DFT results

Within LDA, an isolated sheet of NiSe (nickel selenide) is found to have a density of states within about 0.2 eV of the Fermi level of 1.692 states/eV per atom. Within PBEsol, Na4Br3Cl in Pm-3m is found to have a volume of 25.2 Å³ per atom. 2H-silicon carbide (pressurized to 10 GPa) was studied in GLLB-SC, where its calculated band gap equals 3.77 eV. When SiC (2H, P63mc) at ambient pressure is measured, the band gap is 3.2 eV. Within PBE, AlGaN2 in P3m1 (-0.5% uniaxial strain along [1-100]) is found to have a volume of 11.2 Å³ per atom. Within r2SCAN+D3(BJ), Sb2AlP2As in Cm is found to have a calculated smallest direct gap of 0.625 eV. AlBN2 in P3m1 (-3% strain along [11-20], no Poisson relaxation) was studied in PBEsol, where its mean distance to the nearest neighbour equals 1.624 Å, its shortest distance from N to its first shell of neighbours equals 1.512 Å and its longest distance from N to its first shell of neighbours equals 1.885 Å. TiSiC2 in P3m1 was studied in optB88-vdW (remark: doubtful), where its hole mass (harmonic mean over directions) equals 0.713 m_e. Within r²SCAN, IrPt2NiAl4 in Pmm2 is found to have a density of states within about 0.2 eV of the Fermi level of 0.334 states/eV per atom. ZrTiSi4 in C2/m ((100)-plane biaxial strain: +1.6%) was studied in PBEsol, where its calculated band gap equals 0.00 eV. Within PBE, LiAgF2 in Pmn21 (remark: doubtful) is found to have a hole mass (harmonic mean over directions) of 2.476 m_e. Within PET-OMAD-S (machine-learned potential), Sn2Si3CGe4 in Imm2 ((001) biaxial strain, ε∥ = +2%, ε⊥ = 0) is found to have an energy relative to the unstrained cell of 8.710 meV/atom and a mean in-plane stress, positive in tension of 3.142 GPa. Within PET-OMat-S (machine-learned potential), Hg4As in R-3m (remark: doubtful: it relaxed to a cell whose proportions differ from the given one's by over 8%) is found to have a volume of 25.8 Å³ per atom.